Calculated properties

Task: estimate the DFT (r2SCAN) result for Hf3Ir6Si5 [Pmmn].
Answer: calculated bandgap 0.0 eV